Simulation summary

compound, symmetry, functional, result
Cs2CaTe2, "Ibam, no. 72", HSEsol, average volume per atom 48.6 Å³ per atom
Ga8AsP7, "F-43m, no. 216", HSE06, E_f -0.51 eV atom⁻¹